formula	system	theory	distance of the cobalt atom from its nominal lattice position [Å]
indium arsenide InAs	Co_{In}, -1 charge state with 3 unpaired e⁻	DFT (r2SCAN)	0.01